Computed values

LDA gives NiAs-type CrSb a net spin moment of 1.42 μB per atom.